{"formula": "AlGaTiO5", "sg": "#36", "xc": "DFT-r2SCAN", "harmonic mean of the directional hole effective masses [m0]": 1.205, "energy of mixing ΔE_mix (reference states: Al2TiO5 and Ga2TiO5, both in space group Cmcm) [meV atom⁻¹]": 4.721}
{"formula": "BaPd4Ge4", "sg": "#87", "xc": "optB86b-vdW", "remark": "doubtful: it includes the strain energy of another functional's geometry", "formation energy per atom [eV atom⁻¹]": -0.5}
{"formula": "NiAg8", "sg": "#139", "case": "Pd-for-Ag substitution (Pd_Ag) (next to 10 Ag and 2 Ni), on 1 of 24 sublattice sites", "xc": "DFT-PBEsol", "ΔE_sub [eV]": -0.2}
{"formula": "RbZnP", "sg": "P-6m2", "xc": "DFT-HSE06", "CBM effective mass [m0]": 0.19}